First-principles data

AlRuSc2 (P4/mmm) was studied in PET-OMat-S (machine-learned potential) (remark: doubtful: the cell and its end members may not have kept one structure), where its energy relative to the composition-weighted average of ScRu and ScAl in their Pm-3m forms equals -38.13 meV/atom.